DFT results

Within r²SCAN, CuIrTi2 in P4/mmm is found to have an interband ε2 (0.5 eV) of 46, an interband ε2 (0.75 eV) of 49, an interband ε2 (1 eV) of 41, an interband ε2 (1.25 eV) of 34, an interband ε2 (1.5 eV) of 22 and an interband ε2 (2 eV) of 17.
In7Pt2La in I4/mmm was studied in r²SCAN, where its interband ε2 (3 eV) equals 11 and its interband ε2 (5 eV) equals 6.7.
Al6NiY2Si4 in R-3m was studied in r²SCAN, where its interband ε2 (0.5 eV) equals 15, its interband ε2 (0.75 eV) equals 22, its interband ε2 (1 eV) equals 19, its interband ε2 (1.25 eV) equals 17, its interband ε2 (1.5 eV) equals 18 and its interband ε2 (2 eV) equals 23.
Ni3Sc2Sr in P4/mmm was studied in r²SCAN, where its interband ε2 (3 eV) equals 9.6 and its interband ε2 (5 eV) equals 7.7.